Calculations on the initial uptake of tricarbonyl(trimethylenemethane)ruthenium after the inhibitor aniline (100 Pa; a full layer wherever it stays) on bare (100) face of TiN vs. amorphous SiO2 with 4.1 OH per nm² (precursor partial pressure 10 Pa) with transition-state theory on r2SCAN+rVV10 (no better than guessing on published processes) (remark: this method missed its lab check on sticking probabilities; first steps on ideal surfaces, not a film's selectivity; one patch of a glass that a learned potential made; the limits are for a further step that takes 1 s or no time; the reference surface relaxed to a lower form; the slab has a lower form; this approach missed its lab check on selectivity; uptake on TiN(100) is rough) yield a lower limit of log10 of the uptake rate on TiN(100) over that on SiO2 (250 °C) of -39.6, a lower limit of log10 of the uptake rate on TiN(100) over that on SiO2 (350 °C) of -33.3, a upper limit of log10 of the uptake rate on TiN(100) over that on SiO2 (250 °C) of -38.1 and a upper limit of log10 of the uptake rate on TiN(100) over that on SiO2 (350 °C) of -30.1.